First-principles data

Crystal & Case & Theory & Remark & C_Q (e²qQ/h) of ¹⁷O [MHz] & Asymmetry η$_{Q}$ of the quadrupole coupling tensor \\
\hline
amorphous InGaZnO4 of low density (4.75 g/cm³) & O atom (of a hydroxyl; neighbours Zn at 2.07 Å (which has 5 O), In at 2.09 Å (4 O); H at 0.968 Å; 0.97 Å from the defect) at an O vacancy holding two H (charge +2; as one H on metal and a hydroxyl; the missing O was bonded to 2 In, 1 Ga and 1 Zn; nearest metals Zn at 2.0 Å, Ga at 2.1 Å, In at 2.6 Å, In at 2.7 Å and Ga at 3.3 Å) & DFT (r2SCAN) & such values missed their lab check; a learned potential made the glass & 7.75 & 0.61 \\